DFT results

We ran rev-vdW-DF2 on Nb3TeI3Cl4 (space group No. 156) and found that its density is 5.06 g/cm³ and its energy above competing phases is 42 meV/atom. When Cu2Ni3Se8 (space group No. 12) is calculated with r2SCAN+rVV10, the density is 6.57 g/cm³, the energy above competing phases is 43 meV/atom, the cohesive energy is 3.69 eV/atom and the states at Fermi level is 0.40 per eV per atom. We ran vdW-DF3-opt2 on DySiO (space group No. 166) and found that its density is 6.71 g/cm³ and its energy above competing phases is 2 meV/atom. We ran DFT (r2SCAN) on Li2NiGa (space group F-43m) and found that its density is 4.77 g/cm³, its energy above competing phases is 16 meV/atom, its cohesive energy is 2.92 eV/atom and its states at Fermi level is 0.43 per eV per atom. When CuAlTeS (space group No. 9) is calculated with r2SCAN+rVV10, the density is 4.68 g/cm³, the energy above competing phases is 43 meV/atom and the cohesive energy is 4.01 eV/atom. We ran r2SCAN0 on Sn8Ge7MoF48 (space group Fmmm) and found that its density is 3.52 g/cm³ and its energy above competing phases is 54 meV/atom. When CrTi2O6 (space group No. 2) is calculated with r2SCAN+U, the density is 4.21 g/cm³ and the energy above competing phases is 76 meV/atom. We ran DFT (r2SCAN) on Laves phase U2Fe3Ge (space group No. 194) and found that its density is 12.67 g/cm³, its energy above competing phases is 11 meV/atom, its cohesive energy is 4.95 eV/atom and its states at Fermi level is 1.07 per eV per atom. We ran DFT (r2SCAN) on Ca4Ni2CuC5 (space group No. 12) and found that its density is 3.52 g/cm³, its energy above competing phases is 24 meV/atom, its cohesive energy is 5.20 eV/atom and its states at Fermi level is 0.18 per eV per atom. When CdGaSbTe (space group R3m) is calculated with r2SCAN+rVV10, the density is 5.72 g/cm³, the energy above competing phases is 42 meV/atom and the cohesive energy is 2.73 eV/atom. We ran hybrid DFT (HSE06) on Cu3Ni4HfV16O48 (space group No. 5) and found that its density is 3.72 g/cm³ and its energy above competing phases is 29 meV/atom. When MnNi6Ge (space group No. 123) is calculated with DFT (r2SCAN), the density is 8.95 g/cm³, the energy above competing phases is 18 meV/atom, the cohesive energy is 4.58 eV/atom and the states at Fermi level is 0.55 per eV per atom. When alpha-cobalt metavanadate is calculated with r2SCAN+U, the density is 4.24 g/cm³ and the energy above competing phases is -5 meV/atom. When K3AuTe (space group Pnma) is calculated with DFT (r2SCAN), the density is 3.74 g/cm³, the energy above competing phases is 61 meV/atom and the cohesive energy is 2.46 eV/atom. We ran DFT (r2SCAN) on Pd8Ge (space group No. 139) and found that its density is 11.49 g/cm³, its energy above competing phases is 43 meV/atom, its cohesive energy is 4.23 eV/atom and its states at Fermi level is 1.17 per eV per atom. When MnSbS3 (space group No. 12) is calculated with r2SCAN+rVV10, the density is 4.16 g/cm³, the energy above competing phases is 204 meV/atom and the cohesive energy is 3.51 eV/atom. We ran DFT (r2SCAN) on ZnTi6N4 (space group No. 63) and found that its density is 5.49 g/cm³, its energy above competing phases is 25 meV/atom, its cohesive energy is 5.96 eV/atom and its states at Fermi level is 0.46 per eV per atom. We ran r2SCAN+U on Y7Mn8TiTe8O48 (space group No. 2) and found that its density is 5.44 g/cm³ and its energy above competing phases is 26 meV/atom. When HfMoZn4 (space group No. 216) is calculated with DFT (r2SCAN), the density is 10.07 g/cm³, the energy above competing phases is -26 meV/atom, the cohesive energy is 3.18 eV/atom and the states at Fermi level is 0.41 per eV per atom. When Zr3Rh (space group No. 121) (NSP calculation) is calculated with DFT (r2SCAN), the density is 7.59 g/cm³, the cohesive energy is 6.07 eV/atom and the states at Fermi level is 1.22 per eV per atom. Experimentally, Zr3Rh (amorphous) has a density of 7.53 g/cm³ (melt-spun metallic glass, nominal composition). We ran r2SCAN+rVV10 on HgIn4Te2Se (space group No. 10) and found that its density is 7.46 g/cm³, its energy above competing phases is 48 meV/atom, its cohesive energy is 2.72 eV/atom and its states at Fermi level is 0.37 per eV per atom. When Nd8Cr7IrO24 (space group No. 2) is calculated with r2SCAN+U, the density is 7.45 g/cm³ and the energy above competing phases is 14 meV/atom. When Cu4FeS4 (space group No. 121) is calculated with DFT (r2SCAN), the density is 4.86 g/cm³, the energy above competing phases is 4 meV/atom, the cohesive energy is 3.94 eV/atom and the states at Fermi level is 0.30 per eV per atom. We ran DFT (r2SCAN) on Sc3TiNi4 (space group P4/mmm) and found that its density is 5.76 g/cm³, its energy above competing phases is 23 meV/atom, its cohesive energy is 4.86 eV/atom and its states at Fermi level is 0.64 per eV per atom. We ran r2SCAN+rVV10 on Na3Zn2O4 (space group No. 58) and found that its density is 4.01 g/cm³, its energy above competing phases is 60 meV/atom, its cohesive energy is 3.48 eV/atom and its states at Fermi level is 0.41 per eV per atom. We ran DFT (PBEsol) on MgAl2GeN4 (space group I-42m) and found that its density is 3.87 g/cm³ and its energy above competing phases is 35 meV/atom. When PrHfPd6 (space group No. 123) is calculated with DFT (r2SCAN), the density is 11.70 g/cm³, the energy above competing phases is -2 meV/atom and the states at Fermi level is 0.18 per eV per atom. We ran r2SCAN+U on RaV4O10 (space group No. 2) and found that its density is 4.74 g/cm³ and its energy above competing phases is 30 meV/atom. We ran r2SCAN+rVV10 on CuAlTe2 (space group I-42d) and found that its density is 5.31 g/cm³, its energy above competing phases is -32 meV/atom and its cohesive energy is 3.62 eV/atom. Measurements on it find a density of 5.5 g/cm³ (chalcopyrite). We ran DFT (r2SCAN) on kesterite Cu2ZnSiTe4 and found that its density is 5.71 g/cm³, its energy above competing phases is 9 meV/atom and its cohesive energy is 3.11 eV/atom. In experiments on Cu2ZnSiTe4 (tetragonal), the density is 5.795 g/cm³ (from X-ray cell). We ran DFT (r2SCAN) on Nd3MgIn2 (space group No. 164) and found that its density is 6.53 g/cm³, its energy above competing phases is 17 meV/atom and its states at Fermi level is 0.63 per eV per atom. We ran DFT (r2SCAN) on Y4Si3 (space group No. 220) and found that its density is 4.30 g/cm³, its energy above competing phases is 6 meV/atom, its cohesive energy is 5.18 eV/atom and its states at Fermi level is 0.07 per eV per atom.